DFT results

Calculations on Hf₂RuNi (space group P4/mmm) ((001)-plane biaxial strain: +2%) with DFT (r2SCAN) yield a DOS near E_F (about ±0.2 eV) of 0.678 states/eV per atom. With DFT (PBEsol), we obtain for TiVSi₄ (space group Amm2) a DOS near E_F (about ±0.2 eV) of 0.506 states/eV per atom. With PET-MAD-S 1.6 (machine-learned potential), we obtain for PbMg₄S₅ (space group I4/mmm) a V/N of 19.9 Å3/atom. Calculations on rocksalt potassium chloride with GW (G0W0@PBE) yield a calculated smallest valence-to-conduction band gap at the same k-point of 8.182 eV. As measured, it has a band gap of 8.7 eV (rock salt, mostly low-temperature values).